Simulation summary

crystal & symmetry & case & theory & E$_{form}$ [eV] \\
\hline
Au$_{4}$FBr$_{3}$ & Cmm2 & neutral F vacancy, 32-atom supercell, elemental reference states & rVV10 & 2.67 \\
PdCuSn & I4/mmm & neutral Sn-on-Cu antisite, 30-atom cell, from the pure elements & DFT-PBEsol & 0.08 \\